Task: estimate the r²SCAN result for the B_Ga–Cd_Ga center in GaN (gallium nitride) (ground-state structure at each charge state q) (remark: not checked against measurements).
Answer: lowest principal value of the defect elastic dipole, q = -1, Fermi energy at the valence-band maximum (expansion positive) -8.5 eV, intermediate principal value of the elastic dipole tensor (positive = expansive) for charge state -1, Fermi level at the VBM -4.8 eV and maximum principal elastic dipole, charge -1, EF − E_VBM = 0 (positive for expansion) -4.6 eV

Task: estimate the DD-PBE0 on HSE06 geometries result for the Ga_Si–H_i center in 4H-silicon carbide [P63mc] (4H polytype, charge -1, spin 1/2, on the quasi-cubic site of Si, about Cs symmetry, nucleus: Si with 4 C at 1.85 to 1.90 Å, 3.9 Å from the atom with the most spin, mean of 2 alike) (remark: this charge is never the stable one; the isotropic part lacks core polarization).
Answer: Fermi-contact hyperfine coupling a for silicon-29 -32.5 MHz and A_dip(²⁹Si) (A∥ = A_iso + 2A_dip) -4.02 MHz